Computed values

Within optB88-vdW//rev-vdW-DF2, the reaction Co(CO)3(NO)(g) + 4 SiH2I2(g) → CoSi2(s) + 2 SiI4(g) + 3 CO(g) + 4 H2(g) + NO(g) (remark: this method missed its lab check, putting depositions too far uphill) is found to have a reaction energy (electronic) of 2.28 eV, a reaction Gibbs energy at 200 °C with all gaseous species at partial pressures of 1 bar of -0.61 eV, a reaction Gibbs energy at 300 °C with all gaseous species at partial pressures of 1 bar of -1.14 eV and a reaction Gibbs energy at 400 °C with all gaseous species at partial pressures of 1 bar of -1.68 eV.

Within transition-state theory on r2SCAN+rVV10, bis(ethylcyclopentadienyl)ruthenium adsorbed on W native oxide, modeled as a-WO3 with 4.1 OH/nm² (1.46 nm² cell) (remark: not checked against measurements; one patch of a glass that a learned potential made) is found to have an activation energy for molecular desorption from the Arrhenius equation at 250 °C of 1.04 eV, a log10 of the prefactor of molecular desorption in s⁻¹ at 250 °C of 17.8, a log10 of the molecular desorption rate constant in s⁻¹ at 150 °C of 5.5, a log10 of the molecular desorption rate constant in s⁻¹ at 250 °C of 7.8, a log10 of the molecular desorption rate constant in s⁻¹ at 350 °C of 9.4 and a log10 of the molecular desorption rate constant in s⁻¹ at 450 °C of 10.6.

Within GGA-PBEsol, wurtzite-structure Al0.75Sc0.25N with 50% of its cation sites occupied by Ga (stress-free, one quasi-random Ga24Sc12Al12N48 cell, uniform polarization reversal through the layered hexagonal structure) (remark: not checked against measurements) is found to have a ΔE_sw (switching barrier) of 208.1 meV per formula unit and an energy of the switched state referenced to the as-built state, dopants staying on the same sites of 2.9 meV per formula unit.

Within r2SCAN+rVV10//rev-vdW-DF2, the bond scission of adsorbed Ti(CH3)2Cl2 that gives Ti(CH3)Cl2* and CH3* on the Al-terminated (110) surface of Al3Ti (remark: this method puts whole depositions too far uphill; may include the slab's own magnetism) is found to have a ΔE_rxn (species adsorbed separately) of 0.27 eV.